HSE06 run on Co2Ni8Zn (C2/m) finished: near-Fermi-level density of states (DOS, window half-width ≈ 0.4 eV) = 0.308 states/eV per atom, spin polarisation in the vicinity of the Fermi level = -30.69 %, maximum site-projected spin moment = 2.159 Bohr magnetons
LDA run on ScZrCu4Ga2 (11-20) surface (P-6m2), 8.3-Å-thick slab (remark: doubtful: it includes the strain energy of another functional's geometry) finished: surface energy = 2.03 J/m²
GGA-PBEsol run on ScHfCoZn (P4mm) (remark: without LO-TO splitting) finished: highest optical phonon frequency at Γ = 243 1/cm
HSE06 run on MgPtIn, thin film exposing the (100) face, ≈14 Å thick, In → Sn substitution at the outermost In sites finished: workfunction = 4.01 eV
TM run on Pu2Zn3Ga (R-3m) (remark: doubtful: it includes the strain energy of another functional's geometry) finished: formation energy = -0.41 eV/atom
r2SCAN+D3(BJ) run on Na3LiWO5 (010) surface (P-1), 11.4-Å-thick slab finished: CBM depth below vacuum = 0.96 eV
GGA-PBEsol run on Y4IrAg3 (P4/mmm) finished: bulk modulus K = 87 GPa
r²SCAN run on CsRb2OsO4 (I-4m2) (remark: doubtful: the cell's symmetry or starting geometry may have kept it from a lower structure) finished: near-Fermi-level density of states (DOS, window half-width ≈ 0.4 eV) = 0.353 states/eV per atom, spin polarisation in the vicinity of the Fermi level = 98.50 %
GGA-PBEsol run on PdNi7 (P4/mmm), Pt on the Ni site (site 3 of 4), 7.14% Pt doping finished: near-Fermi-level density of states (DOS, window half-width ≈ 0.4 eV) = 1.498 states/eV per atom, spin polarisation in the vicinity of the Fermi level = -60.63 %, total magnetic moment per cell = 9.181 Bohr magnetons, maximum site-projected spin moment = 0.713 Bohr magnetons
LDA run on BaMgAu2Zn (I-4m2) finished: calculated E_g = 0.00 eV
HSE06 run on BaAu2Ga2 (100) surface (I4/mmm), 6.8-Å-thick slab (remark: doubtful: it includes the strain energy of another functional's geometry) finished: surface energy = 0.74 J/m²
r2SCAN+D3(BJ) run on HfTi2VO8 (Cm), neutral O vacancy (site 8 of 8), calculated in a cell of 36 atoms finished: total magnetic moment per cell = 5 Bohr magnetons, maximum site-projected spin moment = 1.448 Bohr magnetons
r²SCAN run on Pt2AuSn6 (P-31m), (10-10) surface, 5.8 Å film finished: near-Fermi-level density of states (DOS, window half-width ≈ 0.2 eV) = 0.417 states/eV per atom
HSEsol run on Ti7Nb3 (110) surface (C2/m), 13.0-Å-thick slab finished: calculated E_g = 0.00 eV; vs lab value: bulk Ti7Nb3 (phase not stated): band gap = 0 eV (a metal, no gap)
HSE12s run on Hf2TiSe6, ultrathin sheet finished: calculated largest gap near E_F = 1.004 eV, calculated E_LUMO − E_HOMO = 1.004 eV
GGA-PBEsol run on CoNi3Al3 (Imm2) finished: formation energy = -0.36 eV/atom
GGA-PBEsol run on rock-salt AgF (001) surface (Fm-3m), 7.3-Å-thick slab finished: near-Fermi-level density of states (DOS, window half-width ≈ 0.2 eV) = 0.277 states/eV per atom
GGA-PBEsol run on Y2PdGa (Fm-3m), neutral Pd vacancy, calculated in a cell of 32 atoms finished: near-Fermi-level density of states (DOS, window half-width ≈ 0.4 eV) = 0.706 states/eV per atom
HSE06+D3(BJ) run on HHgOF (P212121), Cd substituting for Hg, 1 in 8 finished: calculated largest gap near E_F = 2.910 eV, calculated E_LUMO − E_HOMO = 2.910 eV
GGA-PBEsol run on 2H-Ag, Pd at a substitutional site, site fraction 1/36 finished: near-Fermi-level density of states (DOS, window half-width ≈ 0.4 eV) = 0.306 states/eV per atom
LDA run on Al4CO4 (Cmc2_1), Co on the Al site (site 3 of 3), site fraction 1/16 finished: total magnetic moment per cell = 4 Bohr magnetons, maximum site-projected spin moment = 2.797 Bohr magnetons
mBEEF run on TaPd (110) surface (P4/mmm), 11.8-Å-thick slab finished: near-Fermi-level density of states (DOS, window half-width ≈ 0.2 eV) = 0.872 states/eV per atom
N12 run on PbCl2-type EuCl2 finished: maximum site-projected spin moment = 6.740 Bohr magnetons
MACE-MPA-0 (machine-learned potential) run on Zr4C2TeSe (P-6m2), (11-20) surface, 5.2 Å film finished: surface energy = 1.57 J/m²